{"formula": "Mg4Se3S", "sg": "Pm-3m", "xc": "DFT (r2SCAN)", "average electron effective mass [m₀]": 0.33}
{"formula": "orthorhombic Ni2 O7 Sr1 Ti2", "sg": "Fmm2", "xc": "r²SCAN+U", "average electron effective mass [m₀]": 2.90}
{"formula": "cubic B1 C4 Cu1 N4", "sg": "P-43m", "xc": "DFT (r2SCAN)", "average electron effective mass [m₀]": 4.10}
{"formula": "tetragonal As4 Hg1 Mg1 Si2", "sg": "I-4", "xc": "DFT (r2SCAN)", "average electron effective mass [m₀]": 0.12}